| Formula | Symmetry | Functional | Remark | Calculated band gap [eV] |
|---|---|---|---|---|
| Ca5Al2Ge2N8 | Pbcn | HSE | - | 3.57 |
| TmCuW2O8 | P2/c | HSE | 4f levels left out | 2.06 |
| NbW2Te2Se4 | P3m1 | HSE | - | 0.00 |
| C7H12AgNO3S | C2 | HSE | - | 4.61 |
| LiBaClF2 | Cmcm | HSE | - | 7.73 |
| Co6BP | C2 | HSE | - | 0.00 |
| Zr5NbC5 | C2/m | r²SCAN | - | 0.00 |
| HgMnF2 | R-3m | HSE | - | 0.36 |
| PmTeCl | P4/nmm | HSE | 4f levels left out | 1.01 |
| Y4SiTe2Se | P2/m | HSE | - | 0.00 |
| Zr5AuSb3 | P6_3/mcm | r²SCAN | - | 0.00 |
| C15H14N2OS | P-1 | r2SCAN+rVV10 | - | 2.81 |
| GdNiO2 | C2/m | HSE | - | 2.94 |
| Gd2HfN3 | P-3m1 | HSE | - | 0.00 |
| Mn3Bi2Se2 | C2/m | HSE | - | 0.00 |
| BaV6Se8 | R-3 | HSE | - | 0.28 |
| ScRhZnGa | F-43m | r²SCAN | - | 0.00 |
| C7H5N3O6 | P-1 | HSE | - | 3.86 |
| Cs2NpSnS4 | P2/m | HSE | - | 1.28 |
| Ni3ZnSi2 | P1 | HSE | - | 0.00 |
| K2TeAt4 | I4/mmm | r2SCAN+rVV10 | - | 1.21 |
| Ba2NpF8 | C2/m | HSE | - | 3.99 |
| Li3Ti3VO8 | C2/m | HSE | - | 1.23 |
| Rb8Bi2Se | Immm | HSE | - | 0.58 |